Computed values

- SnGe$_{4}$Si (No. 156), ε$_{biax}$ = -0.75% in the (11$\bar{2}$0) plane: MACE-MPA-0 (machine-learned potential) strain energy per atom 1.063 meV per atom, mean in-plane stress σ$_{∥}$ (positive = tensile) -0.931 GPa
- Sn$_{2}$GeSi$_{7}$ (No. 8), ε$_{biax}$ = -2% in the (010) plane: PET-OMat-S (machine-learned potential) strain energy per atom 9.387 meV per atom, mean in-plane stress σ$_{∥}$ (positive = tensile) -3.225 GPa
- Ni$_{3}$In$_{2}$Bi$_{2}$ (No. 12), biaxially strained by +2.4% in the (010) plane, cell otherwise fixed: MACE-MPA-0 (machine-learned potential) strain energy per atom 8.329 meV per atom, mean in-plane stress σ$_{∥}$ (positive = tensile) 2.601 GPa
- In5GaTe4Se2, sheet, +3% biaxial strain in its plane: GGA-PBEsol strain energy per atom 11.23 meV per atom, mean in-plane stress (σ$_{xx}$ + σ$_{yy}$)/2 (negative in compression) 1.693 N/m
- SnGe (Pmna), +1% biaxial strain in the (001) plane: PET-OMAD-S (machine-learned potential) strain energy per atom 1.129 meV per atom, mean in-plane stress σ$_{∥}$ (positive = tensile) 0.625 GPa
- arsenopyrite FeAsS, ε$_{biax}$ = -1% in the (100) plane: PET-MAD-S 1.6 (machine-learned potential) strain energy per atom 3.328 meV per atom, mean in-plane stress σ$_{∥}$ (positive = tensile) -3.884 GPa
- Cd7ZnS8 (P3m1), +0.8% biaxial strain in the (11-20) plane: Stillinger-Weber (force field) strain energy per atom 1.313 meV per atom, mean in-plane stress σ$_{∥}$ (positive = tensile) 1.081 GPa
- In2Ga3As5 (R3m), +3% biaxial strain in the (0001) plane, other dimensions held: GGA-PBEsol strain energy per atom 18.85 meV per atom, mean in-plane stress σ$_{∥}$ (positive = tensile) 3.869 GPa
- Mg2Sn2As3 (R3m), -3% biaxial strain in the (10-10) plane: PET-OMAD-S (machine-learned potential) strain energy per atom 9.885 meV per atom, mean in-plane stress σ$_{∥}$ (positive = tensile) -2.403 GPa
- Ti$_{3}$Sn (No. 63), -1% strain applied along the [010] axis: PET-OMat-S (machine-learned potential) strain energy per atom 0.340 meV per atom, applied uniaxial stress (σ > 0 for tension) -0.604 GPa
- ZrSnS$_{3}$Se (No. 156), biaxially strained by +1.5% in the (0001) plane, cell otherwise fixed: PET-MAD-S 1.6+D3(BJ) (machine-learned potential) strain energy per atom 5.123 meV per atom, mean in-plane stress σ$_{∥}$ (positive = tensile) 2.251 GPa
- NbAs$_{2}$ (No. 12), +0.5% strain applied along the [100] axis: PET-OMat-S+D3(BJ) (machine-learned potential) strain energy per atom 0.334 meV per atom, applied uniaxial stress (σ > 0 for tension) 1.188 GPa